DFT results

We ran GGA-PBEsol on the (11$\bar{2}$0) facet of ScHfN$_{2}$ [No. 166] (4.8 Å thin film) and found that its D(E) averaged from about 0.2 eV below to about 0.2 eV above E$_{F}$ is 0.500 states/eV per atom.
When the (010) surface of NbCuSn [Pnma] (5.8 Å film) is calculated with optB88-vdW, the D(E) averaged from about 0.2 eV below to about 0.2 eV above E$_{F}$ is 0.672 states/eV per atom.
When TlCuS [No. 129] is calculated with r²SCAN+rVV10 (remark: doubtful: the gap is so narrow that the bands may be inverted), the hole eff. mass (directional harmonic avg.) is 0.541 m_0.
When the (010) facet of CoCu$_{7}$ [No. 11] (6.2 Å thin film) is calculated with HSEsol (remark: doubtful: the result may have an error that comes from the set-up or the analysis), the maximum atom-resolved spin moment is 2.040 Bohr magnetons.
We ran GGA-PBEsol on VMoSiGe3 [Cm] and found that its compression modulus is 173 GPa.
We ran HSE06 hybrid DFT on Ba2SrWO6 [C2/m] and found that its shortest interatomic contact is 1.921 Å.
We ran r2SCAN meta-GGA on substitutional tungsten on the zirconium site in HfZrCGe [No. 187] (1 in every 8 substituted) and found that its unit-cell parameter a is 3.301 Å, its cell length c is 13.49 Å, its average of the 3 shortest interatomic distances from the doping site is 2.177 Å and its ΔV$_{atom}$/V$_{atom}$ is -1.706 %.
We ran GGA-PBEsol on Ga$_{3}$AlP$_{2}$Sb$_{2}$ [No. 8] and found that its D(E) averaged from about 0.4 eV below to about 0.4 eV above E$_{F}$ is 0.063 states/eV per atom.
When CoPtNi$_{2}$Al$_{4}$ [No. 99] is calculated with DFT-LDA (remark: doubtful: it includes the strain energy of another functional's geometry), the ΔE$_{f}$ is -0.74 eV per atom.
We ran HSE06 hybrid DFT on the (100) surface of TaNiSi [Pnma] (12.3 Å film) and found that its calculated band gap is 0.00 eV.
We ran r²SCAN+D4 on a neutral silver antisite on the phosphorus site in AgCd$_{3}$PS$_{6}$ [No. 9] (vs. pure elements, 44 atoms/cell) and found that its formation energy is 3.53 eV.
When a neutral Li interstitial in MoTiTe4 [P-6m2] (24-atom cell) is calculated with r2SCAN meta-GGA, the D(E) averaged from about 0.4 eV below to about 0.4 eV above E$_{F}$ is 0.370 states/eV per atom.